crystal & space group & functional & r2SCAN-calculated ε_inf \\
\hline
rubidium tin arsenide RbSn3As3 & Pnma & DFT (r2SCAN) & 11.33 \\